Simulation summary

According to PBEsol, CoNi<sub>2</sub>Si<sub>6</sub> (space group Immm) (+1% uniaxial strain along [100]) has a N(E) within ~0.2 eV of E<sub>F</sub> of 0.151 states/eV per atom.
According to PET-MAD-S 1.6 (machine-learned potential), ordered Cd<sub>0.5</sub>Zn<sub>0.5</sub>Se (space group P3m1) (at 2 GPa) (remark: without LO-TO splitting) has a highest optical phonon frequency at Γ of 220 cm^-1.
According to PET-MAD-S 1.6 (machine-learned potential), Ti<sub>4</sub>CN (space group I-4m2) (+2% uniaxial strain along [100]) has a strain energy of 5.025 meV/atom and a uniaxial stress (+ tensile, − compressive) of 6.296 GPa.
At the PBEsol level, Ge2ZrTiO6 (space group R3m) shows a volumetric mass density of 4.836 g/cc, an average nearest-neighbor distance ⟨d<sub>NN</sub>⟩ of 1.945 angstrom, a lattice parameter along the a axis of 5.632 angstrom, a c of 14.26 angstrom and a closest interatomic contact involving titanium of 1.881 angstrom.
According to MACE-MPA-0 (machine-learned potential), GeSiO4 (space group P63mc) has a ΔH<sub>f</sub> of -2.3 eV atom⁻¹.
According to PBEsol, MnNiAs (space group Pmm2) has a volumetric mass density of 8.265 g/cc, an average nearest-neighbor distance ⟨d<sub>NN</sub>⟩ of 2.344 angstrom, a lattice parameter along the a axis of 3.545 angstrom, a b lattice parameter of 3.608 angstrom, a c of 5.923 angstrom and an average distance from the Ni site to the atoms in its nearest-neighbour shell of 2.567 angstrom.
At the rev-vdW-DF2 level, KSn2AsBr2 (space group P-6m2) shows a frequency of the lowest Γ-point optical mode (negative values denote imaginary frequencies) of 46.58 cm^-1.
According to PBEsol, a sheet of Ga4TeSSe2 (remark: doubtful) has an IP of 5.5 eV.
At the PBE level, a two-dimensional structure of FeI<sub>2</sub> (iron diiodide) (+2.4% biaxial strain in its plane) shows a work function of 5.1 eV.
At the HSE06 level, a two-dimensional structure of ordered In<sub>0.5</sub>Ga<sub>0.5</sub>S (+1% biaxial strain in its plane) (remark: doubtful) shows an EA of 4.1 eV.
At the PBE+D3(BJ) level, Al<sub>3</sub>B<sub>5</sub>P<sub>8</sub> (space group P3m1) shows a volume of 15 Å3/atom.
According to PBEsol, C15 MgZn<sub>2</sub> (remark: without LO-TO splitting) has a highest optical phonon frequency at Γ of 281 cm^-1.